DFT results

[LAK on r²SCAN geometries] amorphous oxide of In and Ga in the atomic ratio 2:1, O atom (bonded to 4 In at 2.10 to 2.27 Å), defect-free, quenched sample 8 (remark: such values missed their lab check; a learned potential made the glass): ¹⁷O quadrupolar coupling constant C_Q = -1.59 MHz
[optB88-vdW//rev-vdW-DF2] an adlayer of acac on Pt(111), 1.29 nm² cell, acac: acetylacetonate (remark: not checked against measurements; at best metastable in rev-vdW-DF2): mean formation energy per adsorbate at 6.2 per nm², referenced to CH4(g), H2O(g) and H2(g) = 5.67 eV
[RPBE] cubic RuSi (Pm-3m), in shear on (123) along [11-1], other stresses relaxed (remark: not checked against measurements; in r2SCAN an instability sets in before the peak): γ_eng at τ_peak = 24.5 %
[r2SCAN] cubic CaF2 (Fm-3m), Na–H defect pair (Na_Ca–H_i), charge 0, C2v symmetry, local vibrational mode: the 3rd highest of 4, a bend or wag of H across its bonds to F and F: KE(defect H)/KE(mode) = 0.95, fractional contribution to the mode's kinetic energy from the larger contributor of 2 fluorine atoms 1.13 Å from the defect's hydrogen = 0.02, fraction of the mode's kinetic energy on an F atom 1.13 Å from the defect's H (smaller fraction of 2 such atoms) = 0.02, angular deviation from ⟨110⟩ of the motion of the hydrogen atom in the defect = 0 °
[PBEsol on r²SCAN+rVV10 geometries] isolated slab with 7 metal-atom layers built from bulk ferroelectric Pca21 ZrO2 in the (101) orientation, polar axis c, bare (remark: not checked against measurements; it may have no barrier to the lower form; only metastable): vacuum level of the positively polarized surface relative to the negatively polarized surface = -1.66 eV
[r²SCAN+rVV10] trigonal SnS2 (P-3m1), 1T polytype, in tension along [2-1-10], other stresses relaxed: true stress σ at a tensile strain of 15% = 10.2 GPa
[optB86b-vdW on r²SCAN geometries] tetragonal Nb4N3 (I4/mmm), Mg-for-Nb substitution (MgNb), the lowest of the inequivalent sites (remark: not checked against measurements): solution energy of Mg relative to bulk Mg and bulk Nb = 0.34 eV
[transition-state theory on RPBE//r²SCAN+rVV10] α-cristobalite SiO2(101) surface with 4.9 single silanol groups/nm², reaction O-AlMe(OiPr)* + N2H4 → O-Al(OiPr)(NHNH2)* + CH4 (co-reactant's ligand exchange; following O-H* + AlMe2(OiPr) → O-AlMe(OiPr)* + CH4; the grafted Al is bonded to one O and one OH of the surface), 1.63 nm² cell (remark: r2SCAN+rVV10 missed its lab check on barriers): log_10 k(300 °C) for barrier crossing by the adsorbed reactant (k in s⁻¹) = 1.5, log_10 k(400 °C) for barrier crossing by the adsorbed reactant (k in s⁻¹) = 3.2
[rev-vdW-DF2] sublimation 1/2 Ga2(C4H11OSi)2(CH2SiMe3)4(s) → GaC12H33OSi3(g) (C4H11OSi has SMILES C[Si](C)(C)C[O-], CH2SiMe3 has SMILES C[Si](C)(C)[CH2-]), molecular crystal, space group P-1, 2 formula units per primitive cell (remark: this method missed its lab check on differences between like compounds): ZPE correction to the sublimation energy = -6.1 kJ/mol
[ωB97M-V/SMD//B3LYP-D4] the intermediate in the aqueous oxidation of the Si-Si bond of SiH2-Si on an edge of a ten-atom cage cut from silicon and capped with H, as on a (100) face (a cluster model of silicon) by peracetic acid with HF, 3 further explicit waters, etchant at 1 mol/L, its parts already together, multistep oxidation; at this point: adduct: Wiberg bond order between the central Si and the leaving Si = 0.91, IAO-derived charge of the silicon center = 0.52 e, charge of the departing Si atom in the intrinsic atomic orbital basis = 0.00 e, new-bond Si–O Wiberg index = 0.34
[r2SCAN] cubic SiC (F-43m), Ta_Si substitutional defect at a 90° Shockley partial with Si core, Burgers vector 1/6⟨112⟩, line along ⟨110⟩, glide plane (111), core structure: glide set, with the double-period reconstruction, one defect per 12.3 Å of line (remark: this method missed its lab check in Si): binding energy to the dislocation in charge state +1 (positive = attractive) = 0.90 eV
[one-shot HSE06 on r²SCAN+rVV10 orbitals and geometries] isolated slab with 6 metal-atom layers built from bulk ferroelectric Pca21 Hf0.5Zr0.5O2 in the (001) orientation, polar axis c, Hf and Zr in alternate planes, with 1 × (O²⁻ added on the positive face and O²⁻ taken off on the negative face) per 26 Å² cell, faces named by its polarization as cut (remark: not checked against measurements; the film left that phase as it relaxed, and what it became depends on the search; rough, as the bare film leaves this phase): total-energy difference from the pristine slab per charge pair introduced at the surfaces (negative = stabilizing) = 0.000 eV
[r2SCAN] Ga2O3 (amorphous), Ga atom (bonded to 4 O; 3.38 Å from the defect) at an O vacancy holding one H (charge +1; as H on metal; the missing O was bonded to 3 Ga; nearest metals Ga at 1.7 Å, Ga at 2.1 Å, Ga at 2.3 Å, Ga at 3.3 Å and Ga at 3.3 Å) (remark: not checked against measurements; a learned potential made the glass; without the cell's charged background, about 0.2 eV higher per unit of positive charge; with the core hole its sign may differ): initial-state Ga 1s core-level binding energy shift relative to the Ga average in the defect-free film = 0.21 eV, initial-state ΔBE(Ga 1s) vs. the same atom without the defect = -0.17 eV
[r2SCAN] tetragonal WSi2 (I4/mmm), hydrogen trapped by the tungsten vacancy, H next to 1 Si, including the vacancy's formation, H taken from H2 gas, removed W referred to the pure element (remark: not checked against measurements; vacancy energies converge slowly with the cell's size in this crystal): dissolution energy neglecting zero-point vibrations = 3.93 eV, ZPE-corrected solution energy = 3.97 eV
[RPBE//rev-vdW-DF2] the reaction cyclo[C(CH2CH3)CH2CH2CH2CH2]* → cyclo[C(CH2CH3)CH2CH2CH2CH]* + H* on Rh(100): intrinsic activation energy of the surface step, from the adsorbed reactant = 0.10 eV
[r²SCAN with HSE06 band edges] cubic ordered In0.25Al0.75As (P-43m), C-for-In substitution (CIn), an ordered alloy (remark: such peaks were too low in GaN; this method missed its lab check on levels): luminescence band maximum for radiative capture of a hole by the defect with charge 0 = 1.14 eV
[HSE06] zincblende GaP (F-43m), P-on-Ga antisite (PGa), charge +1, spin 1/2, about C3v symmetry, nucleus: Ga with 4 P at 2.35 to 2.43 Å, 4.57 Å from the atom with the most spin, mean of 6 alike (remark: the isotropic part lacks core polarization): principal value of A(⁶⁹Ga) closest to zero = -3.68 MHz, intermediate-magnitude principal value of the ⁶⁹Ga hyperfine tensor = -4.18 MHz, largest-magnitude principal value of the ⁶⁹Ga hyperfine tensor = -5.35 MHz
[ωB97M-V//r²SCAN+rVV10] bulk YF3 (Pnma), etch reaction YF3(s) + 2 HI(g) → YFI2(g) + 2 HF(g) (remark: only r2SCAN+rVV10 has a lab check's verdict): overall energy of reaction per atom etched = 4.94 eV
[transition-state theory on HSE06-D3(BJ)//r²SCAN+rVV10] hydroxylated (0001) slab of hexagonal La2O3 bearing 10.0 OH per square nanometer of surface, reaction O-La(C5H5)2* + H2O → O-La(C5H5)(OH)* + CpH (co-reactant's ligand exchange; following O-H* + LaCp3 → O-La(C5H5)2* + CpH; the grafted La is bonded to one O and two OH of the surface), 1.20 nm² cell (remark: r2SCAN+rVV10 missed its lab check on barriers; the barrier may be largely the molecule's release from another site; the products lie above the transition state; the reference surface relaxed to a lower form; the surface rearranged as it relaxed): base-10 logarithm of the rate constant (s⁻¹) at 400 °C, with the adsorbed state as the initial state = 7.3
[RPBE ΔSCF on r²SCAN+rVV10 geometries] clean NiSi(010) (Pnma setting, b the shortest axis), Cl atom (bonded to Si and Ni of the surface) of reacted NbCl5 (split into Cl3Nb (on Ni and Si), Cl (on Si) and Cl (on Ni and Si)), coverage 0.89 per nm² (remark: its lab check passed, but had no case like this; the thin slab distorts; the surface is metastable, as it has a lower form; other products may be lower): Cl 2p3/2 core-level binding energy relative to E_F (calibrated against one experimental peak) = 198.28 eV
[r2SCAN] monoclinic HfO2, C–vacancy defect pair (CO–VO), on the O site with 4 Hf neighbours at a mean 2.20 Å and the O site with 3 Hf neighbours at a mean 2.08 Å, net spin 0 μB at charge +2 and 1 μB at charge +1, in a metastable form at charge +1 (remark: it has rearranged away from the named sites; one charge is never the lowest (negative U); the host also self-traps holes; such energies were too low in their lab check): vertical optical emission energy, defect to valence band, charge +1 before capture = 2.31 eV
[transition-state theory on r²SCAN+rVV10] OSG network (SiCOH) of composition Si30C10O55H30 with a third as many CH3 groups as silicon atoms, reaction Si-O + H2S → Si-SH + H-O of one molecule with one Si-O bond, at one 1.63 Å bond picked for a low transition state, with the attacked Si bonded to 4 O, and the leaving O to 2 Si at an angle of 126° to the bond (remark: not checked against measurements; the glass is a bond-switching model; may be several orders of magnitude too high; no tunnelling or back reaction): log10(k/s⁻¹) at 25 °C, with the molecule already next to the bond = -16.1, log10 per-bond rate (s⁻¹, equilibrated with 1 bar of gas, 25 °C) = -16.3
[r²SCAN ΔSCF on r²SCAN+rVV10 geometries] clean β-Si3N4(0001) slab, C atom (bonded to 3 H and N; C-N 1.44 Å; one of 2 alike) of intact adsorbed Ti(NMe2)4, coverage 0.67 per nm² (remark: not checked against measurements; the surface is metastable, as it has a lower form; at best metastable, as a reacted form is lower): carbon 1s core-level binding-energy shift relative to C bonded to 3 H and N in gaseous Ti[N(CH3)2]4, mean of 8 atoms of this kind = 1.77 eV, initial-state part of the C 1s shift (relative to C bonded to 3 H and N in gaseous Ti(NMe2)4, a mean over 8 such atoms) = 2.72 eV, final-state (screening) part of the C 1s shift (relative to C bonded to 3 H and N in gaseous Ti(NMe2)4, a mean over 8 such atoms) = -0.95 eV
[transition-state theory with Eckart tunneling on ωB97M-V//ωB97X-D3(BJ)] the gas-phase reaction MoO2Br2 + SiCl(OSiH3)3 → MoO(OSi(OSiH3)3)Br2Cl, second reactant: a molecular model of a chloride; surface modeled: silica (remark: not checked against measurements; another of the model's groups binds in the highest saddle, which may lie too low): decadic logarithm of the fraction of reactive collisions in the infinite-pressure limit at 100 °C = -19.5, decadic logarithm of the fraction of reactive collisions in the infinite-pressure limit at 200 °C = -17.1, decadic logarithm of the fraction of reactive collisions in the infinite-pressure limit at 300 °C = -15.4, decadic logarithm of the fraction of reactive collisions in the infinite-pressure limit at 400 °C = -14.3
[RPBE on PBEsol geometries] Ta (Im-3m), Au on Ta's site at the 1/2⟨111⟩ edge dislocation, Burgers vector 1/2⟨111⟩, line along ⟨112⟩, glide plane (110), one defect per 8.0 Å of line (remark: the same calculation in r2SCAN missed its lab check): dislocation binding energy E_b (E_b > 0 means attraction) = 0.15 eV
[HSE06 on r²SCAN geometries] amorphous oxide of In and Ga in the atomic ratio 1:2, O atom (of a hydroxyl; neighbours Ga at 1.87 Å (which has 4 O), Ga at 2.00 Å (5 O); H at 0.982 Å; 0.98 Å from the defect) at interstitial H (charge -1; as a hydroxyl; nearest metals Ga at 2.3 Å, Ga at 2.4 Å, Ga at 2.6 Å, Ga at 3.0 Å and In at 3.3 Å) (remark: such values missed their lab check; a learned potential made the glass; metals trap two of the electrons, and in HSE06 such forms are almost never as stable as charge +1): ¹⁷O quadrupolar coupling constant C_Q = 6.74 MHz, EFG tensor asymmetry = 0.64
[r²SCAN+rVV10//rev-vdW-DF2] reaction Ni(acac)2(g) + CH3CH2OH(g) → Ni(s) + 2 Hacac(g) + CH2CHOH(g), Hacac: acetylacetone (enol), acac: acetylacetonate (remark: this method missed its lab check, putting depositions too far uphill): ΔE_rxn (electronic) = 1.07 eV, ΔG_rxn (200 °C, each gas at 1 bar) = 0.05 eV, ΔG_rxn (300 °C, each gas at 1 bar) = -0.13 eV, ΔG_rxn (400 °C, each gas at 1 bar) = -0.31 eV
[DD-PBE0 on HSE06 geometries] diamond cubic Si (Fd-3m), Se on Si's site next to interstitial F, charge 0, spin 1/2, about Cs symmetry, nucleus: Si with 4 Si at 2.36 Å, 4.46 Å from the atom with the most spin, mean of 6 alike (remark: probably depends on the cell's size; sensitive to the k-mesh; the isotropic part lacks core polarization): isotropic hyperfine constant a(²⁹Si) = -19.5 MHz, ²⁹Si anisotropic hyperfine parameter b (with A∥ = a + 2b) = -0.11 MHz
[r2SCAN] zincblende InP (F-43m), Tc-for-In substitution (TcIn), in its lowest form at each charge: isotropic elastic dipole in charge state +2 with the Fermi level at the VBM (positive for lattice expansion) = -3.3 eV
[DD-PBE0 on HSE06 geometries] wurtzite GaN, Mn–N defect pair (Mn_Ga–N_i), charge -1, spin 2, about Cs symmetry, nucleus: Ga with 5 N at 1.93 to 2.03 Å, 3.16 Å from the atom with the most spin (remark: the isotropic part lacks core polarization): isotropic hyperfine parameter a(⁶⁹Ga) = 21.1 MHz, ⁶⁹Ga anisotropic hyperfine parameter b (A∥ = a + 2b) = 1.33 MHz
[RPBE//rev-vdW-DF2] TaCp2N adsorbed on N-terminated ε-TaN(10-11) (remark: the same calculation in rev-vdW-DF2 missed its lab check; an adsorbate's ring lies on the surface, and has nearly left its metal): formation energy w.r.t. Ta(s) + CH4(g) + NH3(g) + H2(g) = 10.66 eV
[HSE06 ΔSCF on r²SCAN geometries] amorphous In-Ga oxide (In:Ga = 3:1), In atom (neighbours O at 2.10, 2.13, 2.14, 2.22 and 2.24 Å; H at 1.97 Å; nearest metal In at 3.15 Å; 1.97 Å from the defect) at an O vacancy holding one H (charge +1; as H on metal; the missing O was bonded to 3 In; nearest metals In at 2.2 Å, In at 2.5 Å, In at 2.6 Å, In at 2.8 Å and Ga at 3.0 Å) (remark: not checked against measurements; a learned potential made the glass; without the cell's charged background, about 0.2 eV higher per unit of positive charge): core-electron binding energy shift ΔCEBE of In 3d from the In mean in the defect-free film = -0.16 eV